Computed values

We ran DFT-PBEsol on SrCaPb (space group Pnma) (+2.4% shear strain between [010] and [001]) (remark: doubtful: the gap is so narrow that the bands may be inverted) and found that its hole mass (harmonic mean over directions) is 0.203 m_e.